Computed values

Compound  Symmetry  Functional  Remark  Formation enthalpy [eV per atom]
Mn2PdNi6  C2/m, No. 12  MS1  doubtful: it includes the strain energy of another functional's geometry  -0.13